First-principles data

Q: What does PBEsol give for HfZr in P-6m2?
A: The density of states within about 0.4 eV of the Fermi energy is 1.024 states/eV per atom.